Simulation summary

gas-phase F-loss channel [GeF(NH2)2]⁺ → [Ge(NH2)2]⁺ + F by ωB97M-V//ωB97X-D3(BJ) (remark: not checked against measurements) → dissociation energy at 0 K 4.81 eV
gas-phase dissociation Ru(allyl)I(CO)3⁺ → Ru(allyl)(CO)3 + I⁺ by ωB97M-V//ωB97X-D3(BJ) (remark: not checked against measurements; includes a large, rough spin-orbit shift) → dissociation energy at 0 K 4.78 eV
gas-phase dissociation AcOEt⁺ → OEt⁺ (rearranged) + CH3CO, parent molecule: ethyl acetate by ωB97M-V//ωB97X-D3(BJ) (remark: not checked against measurements) → dissociation energy at 0 K 0.56 eV
gas-phase dissociation SnCl2(NMe2)2⁻ → SnCl(NMe2)2⁻ + Cl by ωB97M-V//ωB97X-D3(BJ) (remark: not checked against measurements) → dissociation energy at 0 K 2.51 eV
the gas-phase dissociation BBr2(SH)⁻ → BBr2⁻ + SH by ωB97M-V//ωB97X-D3(BJ) (remark: not checked against measurements) → dissociation energy at 0 K 3.27 eV
the gas-phase dissociation RhCp(C2H4)⁺ → Rh(C2H4)⁺ + Cp by ωB97M-V//ωB97X-D3(BJ) (remark: not checked against measurements) → dissociation energy at 0 K 3.56 eV
gas-phase dissociation GaH3(PMe3)⁻ (in loosely held pieces) → GaH3⁻ + PMe3 by ωB97M-V//ωB97X-D3(BJ) (remark: not checked against measurements; the ion is at best metastable; a dipole-bound anion wouldn't show in this basis) → dissociation energy at 0 K 0.28 eV
gas-phase dissociation MoCl5(NHMe2)⁺ → MoCl5⁺ + HNMe2 by ωB97M-V//ωB97X-D3(BJ) (remark: not checked against measurements; far from the other functionals; a ground state's spin is unsure) → dissociation energy at 0 K 1.76 eV
gas-phase fragmentation of ZrF3Cl⁺ to Cl⁺ and neutral ZrF3 by ωB97M-V//ωB97X-D3(BJ) (remark: not checked against measurements) → dissociation energy at 0 K 6.21 eV
gas-phase dissociation BMeI⁻ → BMe + I⁻ by ωB97M-V//ωB97X-D3(BJ) (remark: not checked against measurements) → dissociation energy at 0 K 0.46 eV
F⁻ + Si(NH2)2 dissociation channel of isolated SiF(NH2)2⁻ by ωB97M-V//ωB97X-D3(BJ) (remark: not checked against measurements) → dissociation energy at 0 K 2.29 eV
gas-phase dissociation TeCl(NHMe)⁺ → TeCl⁺ + NHMe by ωB97M-V//ωB97X-D3(BJ) (remark: not checked against measurements) → dissociation energy at 0 K 2.90 eV
rearranged CHBr3⁺ → CHBr2⁺ + Br (gas phase) by ωB97M-V//ωB97X-D3(BJ) (remark: not checked against measurements) → dissociation energy at 0 K 0.43 eV
gas-phase dissociation SnCl3(NHtBu)⁺ → SnCl2(NHtBu) + Cl⁺ by ωB97M-V//ωB97X-D3(BJ) (remark: not checked against measurements; the ion is at best metastable) → dissociation energy at 0 K 7.97 eV
the gas-phase dissociation NiI⁺ → Ni⁺ + I by ωB97M-V//ωB97X-D3(BJ) (remark: not checked against measurements; includes a large, rough spin-orbit shift; the double hybrid and the other functionals disagree; a ground state's spin is unsure) → dissociation energy at 0 K 1.87 eV
Cl⁻ + Mg(CF3) dissociation channel of isolated Mg(CF3)Cl⁻ by ωB97M-V//ωB97X-D3(BJ) (remark: not checked against measurements) → dissociation energy at 0 K 2.31 eV
gas-phase I-loss channel [SbI2]⁺ → [SbI]⁺ + I by ωB97M-V//ωB97X-D3(BJ) (remark: not checked against measurements) → dissociation energy at 0 K 2.07 eV
the gas-phase dissociation WO2Et2⁺ (rearranged) → WO2Et + C2H5⁺ by ωB97M-V//ωB97X-D3(BJ) (remark: not checked against measurements) → dissociation energy at 0 K 1.69 eV
gas-phase dissociation Ge(NHMe)(NEtMe)⁺ → Ge(NHMe) + NEtMe⁺ (rearranged) by ωB97M-V//ωB97X-D3(BJ) (remark: not checked against measurements) → dissociation energy at 0 K 0.74 eV
the gas-phase dissociation GaCl2(OCH2CF3)⁻ → GaCl(OCH2CF3)⁻ + Cl by ωB97M-V//ωB97X-D3(BJ) (remark: not checked against measurements) → dissociation energy at 0 K 2.89 eV
I⁻ + WO dissociation channel of isolated WOI⁻ by ωB97M-V//ωB97X-D3(BJ) (remark: not checked against measurements; a ground state's spin is unsure) → dissociation energy at 0 K 2.02 eV
gas-phase dissociation Se(NH2)(OiPr)⁻ → Se(OiPr) + NH2⁻ by ωB97M-V//ωB97X-D3(BJ) (remark: not checked against measurements) → dissociation energy at 0 K 2.17 eV
gas-phase dissociation of the weakly bound complex ZnCl2(OH2)⁻ into ZnCl(OH2) and Cl⁻ by ωB97M-V//ωB97X-D3(BJ) (remark: not checked against measurements) → dissociation energy at 0 K 2.00 eV
gas-phase dissociation SbH2(SMe)⁻ → SbH2 + SMe⁻ by ωB97M-V//ωB97X-D3(BJ) (remark: not checked against measurements) → dissociation energy at 0 K 0.82 eV
gas-phase dissociation ZnCl(OMe)⁺ → Zn(OMe) + Cl⁺ by ωB97M-V//ωB97X-D3(BJ) (remark: not checked against measurements) → dissociation energy at 0 K 7.75 eV
gas-phase H-loss channel [GeH2(OH2)]⁺ → [GeH(OH2)]⁺ + H by ωB97M-V//ωB97X-D3(BJ) (remark: not checked against measurements) → dissociation energy at 0 K 1.63 eV
gas-phase dissociation InEt2Cl⁻ → InEtCl + C2H5⁻ by ωB97M-V//ωB97X-D3(BJ) (remark: not checked against measurements) → dissociation energy at 0 K 3.51 eV
gas-phase dissociation SiH3(iBu)⁺ → SiH2(iBu) + H⁺ by ωB97M-V//ωB97X-D3(BJ) (remark: not checked against measurements) → dissociation energy at 0 K 7.89 eV
gas-phase dissociation Ge(iPr)Cl3⁺ → Ge(iPr)Cl2 + Cl⁺ by ωB97M-V//ωB97X-D3(BJ) (remark: not checked against measurements) → dissociation energy at 0 K 7.27 eV
gas-phase reaction Rh(C2H4)⁻ → Rh⁻ + C2H4 by ωB97M-V//ωB97X-D3(BJ) (remark: not checked against measurements; spin-contaminated; an atom's spin-orbit lowering may be too small) → dissociation energy at 0 K 1.12 eV
gas-phase dissociation Zr(NHMe)4⁻ → Zr(NHMe)3 + NHMe⁻ by ωB97M-V//ωB97X-D3(BJ) (remark: not checked against measurements; more diffuse functions might bind the anion more; the ion is at best metastable) → dissociation energy at 0 K 3.00 eV
gas-phase dissociation TaCl5(PH3)⁺ (in loosely held pieces) → TaCl5 + PH3⁺ by ωB97M-V//ωB97X-D3(BJ) (remark: not checked against measurements; DFT may falsely share the charge between the ion's pieces) → dissociation energy at 0 K 1.04 eV